Calculated properties

## Zn₁₂LaLi in No. 226, spin-orbit: if heavy
DFT-r2SCAN results
ρph(300 K) along the best-conducting direction (r2SCAN, SOC-corrected where applicable): 21.77 μΩ cm
r2SCAN electrical resistivity anisotropy ratio (max/min, including any SOC correction): 1.00
phonon-limited electrical resistivity at 77 K from the Ziman formula: 3.82 μΩ cm
d ln ρe-ph/dT at room temperature (r2SCAN, SOC-corrected where applicable): 0.357 % per K
r2SCAN Drude scattering time τ of electrons at room temperature, including any SOC correction: 23.4 fs
ħω_p (r2SCAN, incl. any SOC correction): 3.10 eV

## Cu2AuTaTe4 in P-42m
r2SCANh results
net magnetization: 0.00 μB per atom

## Nb₂HfScN₄ in No. 164
DFT-r2SCAN results
average volume per atom: 11.0 Å3/atom

## Zn₅CuPd₃ (110) in No. 12
DFT-r2SCAN results
γ_surf: 1.17 J m⁻²